DFT results

Compound, Symmetry, Case, Method, Remark, Result
amorphous indium gallium zinc oxide with an atomic ratio of In:Ga:Zn = 5:1:6, -, "In atom (neighbours O at 2.04, 2.05, 2.06 and 2.07 Å; nearest metal Zn at 3.10 Å; 4.34 Å from the defect) at an O vacancy holding one H (charge 0; as H on metal; the missing O was bonded to 1 In and 3 Zn; nearest metals Zn at 1.9 Å, Zn at 2.0 Å, In at 2.2 Å, Zn at 2.2 Å and Zn at 3.1 Å)", HSE06 on r2SCAN geometries, not checked against measurements; a learned potential made the glass; it may ionize in a larger cell; this method's Ga and In couplings were 30 to 70% too small in two measured radicals; the isotropic part lacks core polarization; this form is never the stable one in HSE06, isotropic ¹¹⁵In hyperfine coupling 258 MHz; principal ¹¹⁵In hyperfine value (smallest in size) 254 MHz; principal ¹¹⁵In hyperfine value (middle in size) 254 MHz; principal ¹¹⁵In hyperfine value (largest in size) 265 MHz
the gas-phase abstraction GeCl2 + CH3 → GeCl + CH3Cl, -, -, ωB97M-V on a saddle from the learned potential OrbMol-v2, not checked against measurements; DFT didn't confirm this saddle, transition-state electronic energy relative to the separated reactants (doublet path) 82.5 kJ/mol
bare Ru(0001), -, "reaction RuCp2 → C10H9Ru* + H* (by C-H scission; RuCp2 = bis(cyclopentadienyl)ruthenium) at a full inhibitor layer of 3-hexyne (bound by hexyne → C6H9* + ½ H2; 3.2 per nm²), less one molecule per cell,, 1.57 nm² cell", optB88-vdW//r2SCAN+rVV10, not checked against measurements; an unconfirmed saddle, "transition-state energy (relative to the separated reactants) 0.84 eV; activation barrier (from the adsorbed state) 1.50 eV; shift of the transition-state energy by the inhibitor (inhibited less uninhibited surface, each at its best site) 2.40 eV"
Ge, Fd-3m, "coherent twin boundary on (111), under 2% tensile biaxial strain in the plane", LDA on r2SCAN geometries, not checked against measurements, fault energy 41.4 mJ/m²
AlPd, No. 198, palladium monovacancy, PBEsol + defect scattering theory, not checked against measurements, residual resistivity in the dilute limit 13.1 μΩ cm per at.%
InGaZnO4:Si (R3m) at a doping concentration of 7.7×10²⁰ cm⁻³ (6.25% of Zn replaced), -, "ordered uncharged dopants of point symmetry m, crystal with separate gallium and zinc layers, r2SCAN-optimized lattice of the undoped material, spin-orbit effects ignored", TASK on r2SCAN geometries, the same calculation in HSE06 missed its lab check, Fermi level above the valence band edge 3.941 eV; rise of the absorption edge 1.304 eV; optical effective mass of the electrons 0.508 m_e; unscreened plasma energy 2.04 eV
an isolated pair of neutral K and In atoms, -, lowest electronic state found, scalar-relativistic r2SCAN, -, highest occupied orbital energy (0.6 Å apart) -3.13 eV; highest occupied orbital energy (0.7 Å apart) -3.58 eV; highest occupied orbital energy (0.8 Å apart) -3.64 eV; highest occupied orbital energy (0.9 Å apart) -3.74 eV; highest occupied orbital energy (1 Å apart) -3.77 eV; highest occupied orbital energy (1.1 Å apart) -3.73 eV
Mo(CO)6 adsorbed on Mo(110) precovered with 4.6 CO per nm², -, 1.75 nm² cell, rev-vdW-DF2, -, shortest bond from adsorbate Mo to surface Mo 2.77 Å; shortest bond from adsorbate C to surface Mo 2.06 Å; shortest bond from adsorbate O to surface Mo 2.14 Å; longest Mo-C bond length within the adsorbate 2.41 Å; longest C-O bond length within the adsorbate 1.35 Å
diamond cubic Si, Fd-3m, "B on Si's site next to interstitial Fe, charge 0, spin 3/2, about C3v symmetry, nucleus: Si with 4 Si at 2.36 to 2.39 Å and 1 Fe at 2.81 Å, 2.81 Å from the atom with the most spin, mean of 3 alike", PBEsol on HSE06 geometries, the isotropic part lacks core polarization, isotropic ²⁹Si hyperfine coupling a -7.42 MHz; axial ²⁹Si hyperfine coupling b (A∥ = a + 2b) 0.85 MHz
rutile TiO2 supercell (8 formula units) containing 1 oxygen vacancy and 2 Al substituting for Ti, -, "lowest-energy configuration found, (110) film under +2% biaxial strain, space group Cm, ideal rutile axes with a ≤ b", DFT-LDA, the same calculation in PBEsol on the r2SCAN+rVV10 structure missed its lab check, optical permittivity along a 5.74; optical permittivity along b 5.74; optical permittivity along c 6.51
gas-phase reaction Al(hfac)I2 → AlI2 + hfac, -, hfac: hexafluoroacetylacetonate, optB88-vdW//PBE0-D3(BJ), not checked against measurements, reaction enthalpy at 298 K 523.1 kJ/mol
low-cristobalite SiO2(101) with 4.9 single silanol groups per square nanometre, -, "reaction O-Mo(NtBu)2(NMe2)* + H2O → O-Mo(NtBu)2(OH)* + HNMe2 (co-reactant's ligand exchange; following O-H* + Mo(NtBu)2(NMe2)2 → O-Mo(NtBu)2(NMe2)* + HNMe2; the grafted Mo is bonded to one O of the surface), cell cross-section 1.63 nm² parallel to the surface", HSE06-D3(BJ)//r2SCAN+rVV10, r2SCAN+rVV10 missed its lab check on barriers, "activation barrier (from the adsorbed state) 0.59 eV; transition-state energy (relative to the separated reactants) -0.14 eV; reverse barrier (from the adsorbed products) 0.54 eV; overall barrier (largest rise from any state to a later one, desorption included) 0.85 eV"
a-TiO2 (4.1 OH/nm²), -, "reaction MoCl5 → MoCl4* + Cl* at a full inhibitor layer of butylphosphonic acid (bound by BuPO3H2 + OH* → PC4H10O3* + H2O; 3.4 per nm²), cell footprint 1.46 nm²", optB88-vdW//r2SCAN+rVV10, not checked against measurements; a higher saddle may lie on the way; an unconfirmed saddle; one patch of a glass that a learned potential made, "transition-state energy (relative to the separated reactants) 0.50 eV; activation barrier (from the adsorbed state) 1.47 eV; shift of the transition-state energy by the inhibitor (inhibited less uninhibited surface, each at its best site) 1.80 eV"
a-InGaZnO4, -, "O atom (neighbours Zn at 2.06 Å (which has 4 O), In at 2.11 Å (5 O), In at 2.15 Å (5 O), In at 2.24 Å (6 O); 2.32 Å from the defect) at an O vacancy (charge +2; the missing O was bonded to 2 In, 1 Ga and 1 Zn; nearest metals In at 2.3 Å, In at 2.3 Å, Zn at 2.5 Å, Ga at 2.9 Å and Ga at 3.2 Å), smeared by 1 eV, energy axis anchored to the peak position measured for ZnO", r2SCAN with a full core hole, not checked against measurements; a learned potential made the glass, peak cross-section of the O K-edge absorption (1st of 2 peaks) 1.23 Mb; peak cross-section of the O K-edge absorption (2nd of 2 peaks) 0.68 Mb
oxygen atom transfer between Ru(C6H6) and N2O to give RuO(C6H6) and N2 in the gas phase, -, -, PW6B95-D3(BJ)//ωB97X-D3(BJ) (ωB97X-V for some structures), the same calculation in ωB97M-V missed its lab check on activation energies; DFT didn't confirm the whole path, "transition-state enthalpy at 298 K (relative to the separated reactants, triplet path, step 2 of 2) -62.7 kJ/mol"
Ga_Hf near the a-HfO2/a-InGaZn4O7 interface, -, "a-HfO2 side, 3.8 Å from interface 1, site with 7 O nearest neighbors", r2SCAN meta-GGA, one site in one model; a metastable level in HSE06; includes a wider rearrangement of the stack; not converged with the cell's size; its depth differs with its charge; the same calculation in HSE06 missed its lab check, transition level above valence band of amorphous InGaZn4O7 (+1/0) 0.82 eV; transition level above valence band of amorphous InGaZn4O7 (0/-1) 0.48 eV
Cu2SrSb2, No. 129, geometry optimized at the r²SCAN level, LAK + Boltzmann transport with a constant mean free path, the same calculation in r2SCAN missed its lab check; so anisotropic that a polycrystal's value can lie far from the mean, apparent carrier density from the size of the mean Hall coefficient at 295 K 1.11 ×10²² cm⁻³; Hall mobility at 295 K per nm of mean free path 2.91 cm²/(V s)
Cu4BaAs2, No. 166, geometry optimized at the r²SCAN level, HSE06 + Boltzmann transport with a constant mean free path, not checked against measurements, "transverse orbital magnetoresistance Δρ/ρ (averaged over three axes, with field times mean free path at 100 T nm) 0.98 %; transverse orbital magnetoresistance Δρ/ρ (averaged over three axes, with field times mean free path at 1000 T nm) 47 %; longitudinal orbital magnetoresistance Δρ/ρ (averaged over three axes, with field times mean free path at 100 T nm) 0.39 %; longitudinal orbital magnetoresistance Δρ/ρ (averaged over three axes, with field times mean free path at 1000 T nm) 14 %"
a-Al2O3 (7.2 OH/nm²), -, "reaction O-H* + Hf(NMe2)4 → O-Hf(NMe2)3* + HNMe2 (Hf(NMe2)4 = tetrakis(dimethylamido)hafnium) at a full inhibitor layer of (dimethylamino)trimethylsilane (bound by SiMe3(NMe2) + H* → SiC3H9* + C2H7N; 2.7 per nm²), 1.11 nm² supercell, gas pressure 10 Pa", transition-state theory on HSE06-D3(BJ)//r2SCAN+rVV10, not checked against measurements; one patch of a glass that a learned potential made; the slab has a lower form; with estimated vibrations, Arrhenius activation energy of the reaction from the adsorbed state (250 °C) 2.12 eV; log10 of the rate constant of the reaction from the adsorbed state in s⁻¹ (250 °C) -10.5; log10 of the reverse rate constant in s⁻¹ (250 °C) 8.3; log10 of the reaction probability per collision (250 °C) -22.5
gaseous GaCl2(NH2), -, name: amidodichlorogallium, binary-encounter-Bethe (BEB) theory on Hartree-Fock orbitals with an ωB97M-V threshold, not checked against measurements, total electron-impact ionization cross section at 12 eV 0.164 Å²; total electron-impact ionization cross section at 15 eV 1.31 Å²; total electron-impact ionization cross section at 20 eV 3.90 Å²; total electron-impact ionization cross section at 30 eV 7.41 Å²; total electron-impact ionization cross section at 50 eV 10.4 Å²; total electron-impact ionization cross section at 70 eV 11.0 Å²
gaseous ZrF(NMe2)2⁺, -, "singlet, cation of: bis(dimethylamido)fluorozirconium", ωB97X-D3(BJ), -, Hirshfeld charge on the Zr atom 1.07 e; Hirshfeld charge on the F atom -0.25 e; Hirshfeld charge on each dimethylamido ligand 0.09 e
ordered Hf0.5Zr0.5O2, No. 7, "defect pair of a fluorine dopant on an oxygen site and a silicon dopant on a hafnium site, ordered alloy, lowest-energy configuration for each charge state", HSE06 hybrid DFT, not checked against measurements, "change in formation energy at a hydrostatic volume change of -1.5% (charge -1, Fermi level at the valence band top) 147 meV; change in formation energy at a hydrostatic volume change of +1.5% (charge -1, Fermi level at the valence band top) -153 meV; change in formation energy at -2% biaxial strain in the (001) plane (charge -1, Fermi level at the valence band top) 389 meV; change in formation energy at +2% biaxial strain in the (001) plane (charge -1, Fermi level at the valence band top) -508 meV; change in formation energy at -1% strain under uniaxial stress along [100] (charge -1, Fermi level at the valence band top) 54 meV; change in formation energy at +1% strain under uniaxial stress along [100] (charge -1, Fermi level at the valence band top) -74 meV"
"orthorhombic Pca2₁ ZrO2 with Ce on 12.5% of cation sites, the dopants ordered in consecutive neighbouring cation planes perpendicular to the polar phase's b axis", -, "at zero stress, Zr28Ce4O64 supercell without domain walls, tensor axes: 1 long axis, 3 along P (P = 0 in fluorite)", r2SCAN meta-GGA, not checked against measurements, elastic constant C44 77 GPa; elastic constant C55 72 GPa; elastic constant C66 103 GPa
the reaction CH2C* → CHC* + H* on Al-terminated Al3Ti(110), -, -, optB88-vdW//rev-vdW-DF2, not checked against measurements, reaction energy (each species adsorbed separately) 0.52 eV
charge-compensated La/Y co-doped polar orthorhombic ZrO2 (Pca2_1) with La on 6.25% and Y on 6.25% of cation sites and vacancies on 3.12% of O sites, -, "zero pressure, one Zr28La2Y2O62 SQS", r2SCAN meta-GGA, not checked against measurements; the polar phase is strongly distorted, Hill bulk modulus 197 GPa; Hill shear modulus 77 GPa
amorphous indium gallium zinc oxide with an atomic ratio of In:Ga:Zn = 1:2:1, -, "O atom (bonded to 3 In; 2.90 Å from the defect) at an O vacancy holding two H (charge +2; as one H on metal and a hydroxyl; the missing O was bonded to 1 In, 2 Ga and 1 Zn; nearest metals Ga at 1.7 Å, Ga at 2.2 Å, In at 2.4 Å, Zn at 2.5 Å and Zn at 3.6 Å)", r2SCAN meta-GGA, "not checked against measurements; a learned potential made the glass; without the cell's charged background, about 0.2 eV higher per unit of positive charge; with the core hole its sign may differ", initial-state O 1s binding-energy shift (relative to its element's mean in the defect-free film) -0.38 eV; initial-state O 1s binding-energy shift (relative to the same atom without the defect) -0.25 eV
Cu interstitial in a-Nb2O5, -, "net charge +2, mean of the cells", r2SCAN meta-GGA, not checked against measurements; a learned potential made the glass, barrier to migrate 10 Å from its lowest site 1.29 eV
"Cl-covered Si0.5Ge0.5(100) surface (2×1, 1 Cl on each dimer atom)", -, "etch step (*Ge)2(*SiCl)GeCl + H(g) → (*Ge)(*SiCl)GeHCl + *Ge• (H• breaking the Ge-Ge back bond), at a site with one Ge that starts bonded to Cl at 2.16, Ge at 2.44, Ge at 2.45 and Si at 2.47 Å, whose 2.45 Å bond breaks, 1.22 nm² cell", RPBE//r2SCAN+rVV10, not checked against measurements; one random arrangement of the alloy, "reaction energy (from the separated reactants to the product) -0.75 eV; reaction energy (from the separated reactants to the product, at the best site found) -0.81 eV"
cubic diamond (C), -, substitutional calcium, r2SCAN meta-GGA, the spin is unsure, "unpaired electrons (charge +2) 2; unpaired electrons (charge +1) 1; unpaired electrons (charge -1) 1; unpaired electrons (charge -2) 0.0; local moment on the Ca atom (charge +2, in its PAW sphere) 0.22 μB; local moment on the Ca atom (charge +1, in its PAW sphere) 0.12 μB"
vacancy on an O site in a stack of amorphous HfO2 with Ti3AlC(001) electrodes on both sides, -, "in the a-HfO2 dielectric, 3.6 Å from the terminating plane of the electrode at interface 2, first shell of 3 Hf, density per area 7.2×10¹³ cm⁻²", LAK, one site in one model, number of Bader electrons that the electrode gains from the defect -0.02
Si-O bond breaking by H3PO4(aq) plus H3O⁺(aq) in SiO2 modeled as a Si(OSiH3)(OH)2-OSiH3 cluster, -, "3 additional explicit water molecules, 1 M preassociated etchant, associative pathway", ωB97M-V/SMD//B3LYP-D4, "this method missed its lab check; in ωB97M-V/SMD it lies below a neighboring minimum, so is no barrier from that side", "Gibbs energy of the third transition state relative to the separated reactants (Si-O breaks, 25 °C) 64.2 kJ/mol"
an extra Ru atom in amorphous Y2Si2O7, -, Fermi level at mid-gap, PBEsol on r2SCAN geometries, not checked against measurements; a learned potential made the glass, most stable charge state 1 e